First-principles data

Formula; Symmetry; Case; Theory; Remark; Result
free-standing (111) slab of monoclinic (P21/c) HfO2 with 6 cation layers; -; 2 substitutional La (Hf site, second cation layer) and 1 V_O per 49 Å² supercell, clean slab; LDA on r2SCAN+rVV10 geometries; the same calculation in r2SCAN+rVV10 missed its lab check; segregation energy E_seg relative to the centre of the film (negative if favourable) -0.720 eV per La
AlOs; Pm-3m; freestanding 0.75 nm (100) film, 5-atomic-layer slab with two Al-terminated surfaces; r²SCAN; not checked against measurements; "formation energy per atom relative to the bulk compound at 0 K (chemical potential of excess atoms taken from aluminum metal) 0.197 eV/atom; surface energy per nominal area at 0 K (excess atoms referenced to Al metal) 0.88 J m⁻²"
CH3CH2O on EtCp-precovered Mo(110) (2.3 EtCp/nm²); -; slab area 1.75 × 10⁻¹⁴ cm² per cell; RPBE//rev-vdW-DF2; "the same calculation in rev-vdW-DF2 missed its lab check on clean surfaces; the clean surface's cell may differ in width"; shift in adsorption energy vs. the clean surface (positive if weaker) 0.59 eV
amorphous In-Ga-Zn-O (In:Ga:Zn = 2:1:3); -; "O atom (bonded to 1 In and 2 Zn; 3.20 Å from the defect) at an O vacancy holding one H (charge -1; as H on metal; the missing O was bonded to 1 Ga and 3 Zn; nearest metals Ga at 1.8 Å, Zn at 1.9 Å, Zn at 2.5 Å, Zn at 2.9 Å and Zn at 3.3 Å)"; HSE06 on r2SCAN geometries; "such values missed their lab check; a learned potential made the glass; it may ionize in a larger cell; metals trap two of the electrons, and in HSE06 such forms are almost never as stable as charge +1"; NQCC C_Q for ¹⁷O 5.61 MHz
surface-bound H2 on aluminum-terminated Ni2Al3(10-11); -; -; rev-vdW-DF2; this method missed its lab check on binding energies; "adsorption Gibbs free energy ΔG_ads(T, p) at T = 200 °C and p = 10 Pa, harmonic approximation 0.63 eV; adsorption Gibbs free energy ΔG_ads(T, p) at T = 300 °C and p = 10 Pa, harmonic approximation 0.76 eV; adsorption Gibbs free energy ΔG_ads(T, p) at T = 400 °C and p = 10 Pa, harmonic approximation 0.89 eV"
Si(100)-2×1 surface saturated with H–Si–Si–NH2 dimers, all oriented the same way within a row; -; Al atom (bonded to 3 C, and to N of the surface) of intact adsorbed AlMe3, adsorbed at an areal density of 0.85/nm²; r2SCAN+rVV10; -; "distance from Al to its nearest bonded C neighbour 1.98 Å; length of the longest aluminum–carbon bond 1.99 Å; Al(adsorbate)-N(surface) bond distance 2.04 Å; perpendicular height above the outermost heavy atom of the adsorbate-free substrate 1.6 Å"
ordered Hf0.5Zr0.5O2; P-1; Pt_Zr, chemically ordered alloy; DD-RSH-CAM; -; "nearest-neighbour distance d_NN of Pt (neighbour: O), charge +2 1.95 Å; off-center displacement of Pt (charge state +2) 0.31 Å; nearest-neighbour distance d_NN of Pt (neighbour: O), charge +1 1.95 Å; off-center displacement of Pt (charge state +1) 0.34 Å; nearest-neighbour distance d_NN of Pt (neighbour: O), charge 0 1.94 Å; off-center displacement of Pt (charge state 0) 0.30 Å"
bare Ag(111); -; ordered monolayer of the phosphonic acid C6H7O3P (R-PO(OH)2 → RPO3H* + ½ H2, R = phenyl), 4.63 molecules per nm², 2 per cell; BEEF-vdW on rev-vdW-DF2 geometries; "this kind of calculation missed its lab check; such changes were mostly too negative"; coating-induced work function change -0.59 eV
MgZn3Se4; P-43m; Pt on Mg's site, an ordered alloy; HSE06; -; "zero-phonon line (ZPL) for hole capture at q = -1 1.78 eV; relaxation energy for hole capture in charge state -1 0.35 eV; mean phonon energy E_ph for capture of a hole by the -1 charge state 18 meV; lower-bound estimate of the Huang–Rhys parameter S for hole trapping in charge state -1 19.7; classical barrier for nonradiative hole capture in charge state -1 1.43 eV; PL peak position for radiative hole capture by the -1 charge state 1.42 eV"
hydroxylated α-Al2O3(0001) with 15.3 bridging OH per nm²; -; "reaction O-H* + O-Al(OH)2* → (O)2Al(OH)* + H2O (condensation; following O-H* + AlMe3 → O-AlMe2* + CH4 and then O-AlMe2* + H2O → O-AlMe(OH)* + CH4 and then O-AlMe(OH)* + H2O → O-Al(OH)2* + CH4; the grafted Al is bonded to one O and one OH of the surface), simulation box cross-sectional area: 1.37 nm2"; transition-state theory on HSE06-D3(BJ)//r2SCAN+rVV10; "not checked against measurements; the products lie above the transition state"; "log₁₀(k/s⁻¹) for barrier crossing at 100 °C 3.3; log₁₀(k/s⁻¹) for barrier crossing at 200 °C 5.2; log₁₀(k/s⁻¹) for barrier crossing at 300 °C 6.5; log₁₀(k/s⁻¹) for barrier crossing at 400 °C 7.4"
Ir; Fm-3m; Co solute atom at the (111) surface, Co adatom attached to the close-packed B-type step (triangular microfacet) of unreconstructed vicinal (332), terrace width 12.5 Å, one Co per 8.1 Å of step; RPBE on rescaled PBEsol geometries; -; μ(Co) 2.0 Bohr magnetons
shorted FeCAP made of (001)-oriented Pca21 ZrO2 and Mo(110) electrodes; -; 8 cation planes thick, bcc Mo strained to fit the film, abrupt single-domain model, polarization counted from cubic fluorite, with 1 O added for each outermost cation at its top interface, polarized away from the top interface; LDA on r2SCAN+rVV10 geometries; not checked against measurements; out-of-plane E-field in the film (negative if depolarizing) -1.4 MV/cm
C; Fd-3m; Ni_C, q = +2; r²SCAN; -; diagonal element of the isotropic on-site force-constant matrix of Ni 33.4 eV/Å²
gaseous SnS2; -; name: tin disulfide; binary-encounter-Bethe (BEB) theory on G0W0 levels//ωB97X-D3(BJ); this method missed its lab check; peak electron-impact TICS 12.3 Å²
CuAu-I ordered InGaAs2; P-4m2; Zn on Ga's site next to a vacancy of As, an ordered alloy, in its lowest form at each charge; r²SCAN; not checked against measurements; "min eig(P_ij), elastic dipole tensor, q = +2, E_F − E_VBM = 0 (positive for expansion) 5.0 eV; elastic dipole P_mid (intermediate eigenvalue, positive for outward expansion of the crystal), charge +2, E_F = VBM 8.0 eV; most positive principal value of the elastic dipole tensor for charge state +2, Fermi level pinned at the VBM (positive for an expansive defect) 13.9 eV"
gas-phase protolytic ligand exchange between TiF4 and CH3C(O)OH forming Ti(CH3C(O)O)F3 and HF; -; -; ωB97X-D3(BJ); -; "new Ti–O bond length in the first product 1.99 Å; Mayer bond order (MBO) of the newly formed Ti–O bond in the first product 1.14; Hirshfeld charge q(Ti) in the first product 0.74 e; interatomic distance R(H-F) of the newly created bond in the second product 0.93 Å; Mayer bond order (MBO) of the newly formed H–F bond in the second product 0.97"
chlorine interstitial defect in a-In-Ga-O, In/Ga = 1/5; -; averaged over sites, E_F = CBM, ½Cl2 reference; r²SCAN; "a learned potential made the glass; not checked against measurements"; formation energy at charge -1 -0.93 eV
[Co(C6H8N3O2)(H2O)3]⁺(aq); -; "octahedral, quartet, ligand bound by 1 amine N, 1 carboxyl O and 1 ring N, protonated at ring N; ligand, in any protonation state: L-histidinate"; B3LYP-D4/C-PCM with no outer waters; -; largest harmonic vibrational wave number ν̃ 3833 cm-1
Ru; P63/mmc; ordered alloy with Rh substituting for 1 of 16 Ru atoms, charge-neutral Ru15Rh cell with P-6m2 symmetry, under [0001] uniaxial tensile stress, remaining stresses zero; RPBE; "not checked against measurements; earlier instabilities weren't tested; the pure host has one before its peak"; "ideal strength in tension (first peak of the true stress vs. strain curve) 36.1 GPa; engineering tensile strain at peak stress 11.1 %; change in ideal tensile strength relative to the pure host -9.3 %"
gaseous Ru(PhEt); -; name: (ethylbenzene)ruthenium; binary-encounter-Bethe (BEB) theory on G0W0 levels//ωB97X-D3(BJ); not checked against measurements; "total electron-impact ionization cross section at 8 eV 1.17 Å²; total electron-impact ionization cross section at 10 eV 2.92 Å²; total electron-impact ionization cross section at 12 eV 4.87 Å²; total electron-impact ionization cross section at 15 eV 8.47 Å²; total electron-impact ionization cross section at 20 eV 14.6 Å²; total electron-impact ionization cross section at 30 eV 22.9 Å²"
2H-WS2; -; Ta_W–H_i center, 2H polytype, at the measured lattice, charge 0, C2v symmetry, local vibrational mode: the highest of 4; r²SCAN; -; "proportion of the vibrational mode's kinetic energy localised on the hydrogen of the defect 1; inclination to the c axis of the motion of the hydrogen atom in the defect 90 deg"
pseudomorphic Al0.25Ga0.75As on GaAs(001); -; "Ga atom (bonded to 3 As at 2.46 to 2.51 Å and 1 Ga at 2.49 Å; bonded to the added Ga; 6.5 Å into the Al0.25Ga0.75As from the interface) at Ga on As's site (charge -1; spin moment 1 μB; 4.9 Å into the Al0.25Ga0.75As from the interface) in a stack"; r2SCAN ΔSCF on HSE06 geometries; "atoms' shifts narrowly missed their lab check; one small model of the interface; the alloy is an ordered stand-in; the mean of any spin-split line; not converged with the cell's size; includes this model's interface dipole"; ΔBE(Ga 2p) vs. the interior average of defect-free GaAs -0.78 eV
m-ZrO2; -; F_O–La_Zr center, charge +1, spin 1/2, on the O site with 3 Zr at a mean 2.09 Å, about C1 symmetry, nucleus: Zr with 7 O at 2.03 to 2.32 Å, 3.95 Å from the atom with the most spin; PBEsol on HSE06 geometries; a lower, rearranged state exists; "e²qQ/h (⁹¹Zr) 23.9 MHz; atomic spin population (Voronoi partitioning) 0.006 electrons"
CH3 adsorbed on Co/Si-terminated CoSi(100) precovered with 3.2 Me-amd per nm²; -; 1.56 nm² cell, Me-amd: N,N'-dimethylacetamidinate; RPBE//rev-vdW-DF2; "the same calculation in rev-vdW-DF2 missed its lab check on clean surfaces; the layer has a lower arrangement that the search missed; the clean surface's cell may differ in width"; shift in adsorption energy vs. the clean surface (positive if weaker) 0.58 eV